1. low-density amorphous InGaZnO4 (5.24 g/cm³), O atom (bonded to 3 In at 2.05 to 2.12 Å), quenched structure 5, no defects: HSE06 on r²SCAN geometries (remark: such values missed their lab check; a learned potential made the glass) NQCC C_Q for ¹⁷O 2.88 MHz
2. iridium (Ir) (Fm-3m), freestanding 0.39-nm-thick (100)-oriented thin film, 2 monolayers: PBEsol + non-self-consistent spin-orbit coupling on rescaled r²SCAN geometries (remark: the relaxation wasn't fully converged; functionals differ widely on its moments) density of states at the Fermi level 1.81 states/(eV atom)
3. HfCl4 adsorbed on hydroxylated monoclinic HfO2(-111), with 2.3 terminal OH, 2.3 bridging OH and 2.3 H2O per nm², coverage 0.76 per nm², intact: r²SCAN+rVV10 (remark: a bond of the surface opens) adsorbate net charge from Bader analysis -0.15 e, vacuum-level change caused by the adsorbate 0.98 eV
4. reaction COH* → OH* + C* on Sc/Si-terminated ScSi(010) (axes c < a < b): harmonic transition-state theory on rev-vdW-DF2 (remark: this method missed its lab check on barriers; the program warned about an electronic state; no saddle, as the path falls straight to the products) base-10 logarithm of the forward reaction rate constant in s⁻¹ at 200 °C 12.4, base-10 logarithm of the forward reaction rate constant in s⁻¹ at 300 °C 12.4, base-10 logarithm of the forward reaction rate constant in s⁻¹ at 400 °C 12.4
5. Co at a Σ = 13 (31-40)[0001] symmetric tilt GB in hexagonal close-packed Ru, energetically preferred site, 0.83 nm² of boundary area per solute atom: r²SCAN d_min(Co-Ru) at the Co solute 2.37 Å, q_Bader of the Co solute 0.18 e, Hirshfeld-partitioned magnetic moment of solute Co 1.66 Bohr magnetons, V_Voronoi of the Co solute 13.3 Å3
6. silanol-terminated α-quartz SiO2(0001) slab (geminal SiOH: 9.7 nm⁻²), surface O atom (bonded to H, and to C of the adsorbate; accepting an H bond from O, donating an H bond to O; 0.7 Å above the adsorbate-free surface's top heavy atom) beside reacted CF2 (turned into CHF2O (with OH from the slab, on Si)), surface coverage 0.70 nm⁻²: HSE06 ΔSCF on r²SCAN+rVV10 geometries (remark: its lab check passed, but had no case like this; other products may be lower) BE(O 1s) relative to E_vac of the surface prior to adsorption (single-line experimental calibration) 539.11 eV, binding energy offset of the oxygen 1s photoemission peak from the substrate's own peak 1.13 eV
7. (0001) face of beta-Si3N4 carrying 6.0 NH2 and 6.0 NH groups per square nanometer, etch step (*N)HfF3 + H2O(g) → *NH + HfF3(OH)(g) (H2O breaking the last Hf-N back bond; once the site has reacted with 2 HF; Hf in place of the reacting Si atom; the site also has a dative bond to *NH2), simulation cell of 1.50 nm²: r²SCAN+rVV10 (remark: not checked against measurements) adsorption energy of the pre-reaction complex (negative if exothermic) -0.57 eV, ΔE (separated reactants → separated products) 1.03 eV, energy of reaction from infinitely separated reactants to surface-bound products prior to desorption -0.95 eV, desorption energy E_des of the volatile product 1.98 eV
8. 4H-silicon carbide, Si-site Mn, 4H polytype, charge -2, spin 5/2, on the hexagonal site of Si, about C3v symmetry, nucleus: C with 4 Si at 1.88 to 1.90 Å, 3.61 Å from the atom with the most spin, mean of 3 alike: DD-PBE0 on HSE06 geometries A_iso(¹³C) 0.44 MHz, b(¹³C) (where A∥ = a + 2b) 0.37 MHz, spin density integrated over the atom's Voronoi cell 0.006 electrons
9. charge-compensated La/Ce co-doped polar orthorhombic HfO2 (Pca2_1) with La on 12.5% and Ce on 6.25% of cation sites and vacancies on 3.12% of O sites, fully relaxed, one Hf26La4Ce2O62 special quasirandom structure (SQS), single-domain, x_1 along the long axis and x_3 along P, with P referenced to fluorite: r²SCAN+rVV10 (remark: not checked against measurements; the polar phase is strongly distorted) piezoelectric coefficient d33 -1.0 pm/V, piezoelectric coefficient d31 -1.4 pm/V, piezoelectric coefficient d32 -1.1 pm/V, piezoelectric coefficient d15 1.7 pm/V, piezoelectric coefficient d24 6.5 pm/V, effective thin-film piezoelectric constant d33,f, clamped in plane, along c -1.88 pm/V
10. Co(CH3C(O)CHC(CH2)O)(acac) adsorbed on Si-terminated CoSi2(111), acac: acetylacetonate: r²SCAN+rVV10//rev-vdW-DF2 (remark: the same calculation in rev-vdW-DF2 missed its lab check) E_form using solid Co and CH4, H2O and H2 gases as references 10.50 eV
11. RuAl (Pm-3m), W migration by the vacancy mechanism, on Al's site, paired with a vacancy of Al, rich limits set by the pure elements or spontaneous vacancies, ignoring other compounds: PBEsol on r²SCAN geometries (remark: the same calculation in r2SCAN missed its lab check; the vacancy wasn't relaxed in its final electronic state; diffusion in real samples may be far faster) activation energy for diffusion including vacancy formation in the ruthenium-rich limit 7.11 eV, activation energy for diffusion including vacancy formation in the aluminum-rich limit 8.36 eV
12. TiCl4 adsorbate on a bare (001)-oriented slab of β-Mo2N-structured tetragonal W2N, intact molecule, surface coverage 0.68 nm^-2: r²SCAN+rVV10 (remark: this method missed its lab check; the surface is metastable, as it has a lower form) E_ads (negative for stable adsorption) -5.45 eV
13. CH3N(CH2)NH2(ads) → CH3N(CH)NH2(ads) + H(ads) on the Ni(111) surface: harmonic transition-state theory on optB88-vdW//rev-vdW-DF2 (remark: the same calculation in rev-vdW-DF2 missed its lab check on barriers) base-10 logarithm of the forward reaction rate constant in s⁻¹ at 200 °C 7.1, base-10 logarithm of the forward reaction rate constant in s⁻¹ at 300 °C 8.2, base-10 logarithm of the forward reaction rate constant in s⁻¹ at 400 °C 8.9, log10 of the reverse rate constant in s⁻¹ at 300 °C, per site at unit coverages 5.9
14. an extra Mo atom in organosilicate glass (SiCOH) with CH2 as a quarter of its bridges, mean over cells' lowest sites: HSE06 on r²SCAN geometries (remark: not checked against measurements; the glass is a bond-switching model; inside a band) ε(3+/2+) − E_v -0.31 eV
15. Al (Fm-3m), Mo-O pair (Mo on Al's site and interstitial O), 108-site supercell, 4.31 Å apart, sharing 1 host neighbour, O beside 4 Al: PBEsol on rescaled r²SCAN geometries (remark: not checked against measurements; takes r2SCAN's k-mesh correction, which is too large for this functional; may not be converged with the k-mesh) binding energy (positive for attraction) 0.088 eV
16. SiF2I2(a) → SiF2I(a) + I(a) on the Si-terminated (112) face of the tetragonal polymorph of MoSi2: r²SCAN+rVV10//rev-vdW-DF2 (remark: not checked against measurements) reaction energy for separately adsorbed reactants and products -1.59 eV
17. isolated Sr⁰–Pd⁰ atom pair, lowest state found, E(AB) − E(A) − E(B): scalar-relativistic r²SCAN (remark: not checked against measurements) pair interaction energy at an interatomic distance of 0.3 Å 10450.7 eV, pair interaction energy at an interatomic distance of 0.35 Å 7100.5 eV, pair interaction energy at an interatomic distance of 0.4 Å 5038.2 eV, pair interaction energy at an interatomic distance of 0.45 Å 3539.3 eV, pair interaction energy at an interatomic distance of 0.5 Å 2551.2 eV, pair interaction energy at an interatomic distance of 0.6 Å 1438.9 eV
18. silicon (Si), substitutional Pt adjacent to interstitial H, charge -1, C1 but nearly Cs symmetry, local vibrational mode: the 2nd highest of 3, a bend or wag of H across its bond to Pt: r²SCAN (remark: the ground state's spin is unsure) harmonic wavenumber ν̃ 617 cm^-1, harmonic mode frequency ω (64-site supercell, Brillouin zone sampled at one point) 637 cm^-1
19. Os4Al13 (C2/m), r2SCAN structure, axes b < c < a: LAK + Boltzmann transport with a constant mean free path (remark: the same calculation in r2SCAN missed its lab check; so anisotropic that a polycrystal's value can lie far from the mean) 295 K ordinary Hall coeff. (low field, avg. over directions, − for electrons, + for holes) 8.29 ×10⁻¹⁰ m³/C
20. wurtzite Al0.67Sc0.33N(0001) thin-film capacitor with its top and bottom Pt(111) electrodes shorted together, 8 cation planes thick, ordered alloy with zigzag chains of the rarer cation, at +1% biaxial strain, fcc Pt strained to fit the film, abrupt single-domain model: LDA on r²SCAN+rVV10 geometries (remark: not checked against measurements) out-of-plane electric field E_z inside the film (negative if antiparallel to P) 1.0 MV/cm
21. clean W(100), one impact of a neutral 25 eV He atom, incident at 90° to the surface plane, undeflected path 0.77 and 1.23 Å from W atoms at the top and 1.5 Å below it, respectively, target temperature 0 K, depth increasing inward from the highest host atom: r²SCAN molecular dynamics (remark: one trajectory, not a mean) projectile nearest-neighbour distance after 12.6 fs 1.82 Å, projectile nearest-neighbour distance after 14.6 fs 1.79 Å, projectile nearest-neighbour distance after 18.5 fs 1.01 Å, projectile nearest-neighbour distance after 20.1 fs 1.25 Å, projectile nearest-neighbour distance after 27.5 fs 1.35 Å, projectile nearest-neighbour distance after 31.7 fs 2.41 Å
22. the reaction MoF5* + Al* → MoF4* + AlF* on Mo(110): harmonic transition-state theory on rev-vdW-DF2 (remark: this method missed its lab check on barriers; only an estimate, as no saddle converged) log10 of the forward reaction rate per site in s⁻¹ at unit coverages and 200 °C 9.0, log10 of the forward reaction rate per site in s⁻¹ at unit coverages and 300 °C 9.6, log10 of the forward reaction rate per site in s⁻¹ at unit coverages and 400 °C 10.1, log10 of the reverse rate constant in s⁻¹ at 300 °C, per site at unit coverages -2.5
23. W-substitutional Au in freestanding ML 2H-WS2: HSE (remark: such sites, shapes and spins missed their lab check) total spin moment, charge state +1 0.0 Bohr magnetons, nearest-neighbor distance of the Au atom (to S) in the +1 charge state 2.37 Å, Bader net charge on gold in charge state +1 0.19 e, total spin moment, charge state 0 1 Bohr magnetons, nearest-neighbor distance of the Au atom (to S) in the 0 charge state 2.38 Å, Bader net charge on gold in charge state 0 0.18 e
24. asymmetric (3 1 -7)/(-1 -5 7) interface between two C54 TiSi2 grains misoriented by 107°, lattice parameters ordered a < b < c: r²SCAN area-normalized excess volume 0.20 Å, shortest Si-Si contact 2.30 Å, minimum Si–Ti separation 2.47 Å, shortest Ti-Ti contact 2.76 Å
25. acid dissociation [Si(OH)3(H2O)2]⁺(aq) ⇌ [Si(OH)4](aq) + H2O + H⁺(aq): r²SCAN-D4/SMD//B3LYP-D4 with no outer waters and a literature proton hydration energy (remark: the same calculation in ωB97M-V/SMD missed its lab check; the method's mean absolute error on like measurements is 4.0 log units) pKa value at 25 °C -15.2
26. gaseous AsCl2⁻, anion of: arsenic dichloride: ωB97M-V//ωB97X-D3(BJ) (remark: a ground state's spin is unsure) spin multiplicity of the ground state 1
27. clean Rh(111), surface Rh atom (bonded to H and 9 Rh, and to C of the adsorbate; level with the adsorbate-free surface's top heavy atom) beside reacted SiMe3Cl (split into C2H6Si (on Rh), CH3 (on Rh) and Cl (on Rh)), surface coverage 1.01 nm⁻²: PBEsol ΔSCF on r²SCAN+rVV10 geometries (remark: its lab check passed, but had no case like this; other products may be lower) binding energy of the Rh 3d5/2 photoemission line (zero at the Fermi level, calibrated using one measured line) 307.04 eV, binding energy offset of the rhodium 3d5/2 photoemission peak from the substrate's own peak -0.18 eV
28. isolated Si⁰–Ta⁰ atom pair, lowest electronic state found, head-on collision, vs. center-of-mass energy: scalar-relativistic MP2 (remark: not checked against measurements; lacks spin-orbit coupling, which matters here) minimum internuclear distance at a collision energy of 10 eV 1.522 Å, minimum internuclear distance at a collision energy of 30 eV 1.298 Å, minimum internuclear distance at a collision energy of 100 eV 1.035 Å
29. reaction Ti(CH3CH(CH3)OH)(CH3CH(CH3)O)(NH)* → Ti(CH3CH(CH3)O)(NH)* + CH3CH(CH3)OH* on N/Ti-terminated TiN(100): harmonic transition-state theory on rev-vdW-DF2 (remark: this method missed its lab check on barriers; a lower minimum than the products' lies just after the saddle) log10 of the reverse rate constant in s⁻¹ at 300 °C, per site at unit coverages 11.6
30. gas-phase reaction TeClBr → TeCl + Br: r²SCAN-D4//PBE0-D3(BJ) (remark: spin-orbit coupling is treated only roughly) bond dissociation energy at 298 K (as an enthalpy) 207.4 kJ mol⁻¹
31. bare Ru(0001) versus amorphous HfO2 with 6.7 OH per nm², initial uptake of (cyclopentadienyl)tris(dimethylamido)hafnium after the inhibitor thiophene (100 Pa; a full layer wherever it stays), precursor at 10 Pa: transition-state theory on r²SCAN+rVV10 (no better than guessing on published processes) (remark: this method missed its lab check on sticking probabilities; first steps on ideal surfaces, not a film's selectivity; one patch of a glass that a learned potential made; this approach missed its lab check on selectivity; uptake on Ru(0001) is rough) orders of magnitude by which uptake on Ru(0001) is faster than on HfO2 at 150 °C -5.9, orders of magnitude by which uptake on Ru(0001) is faster than on HfO2 at 250 °C -6.9, orders of magnitude by which uptake on Ru(0001) is faster than on HfO2 at 350 °C -7.5
32. gaseous Hf(OMe)3(CO), name: carbonyltrimethoxohafnium: ωB97M-V//ωB97X-D3(BJ) (remark: not checked against measurements) AIE 5.51 eV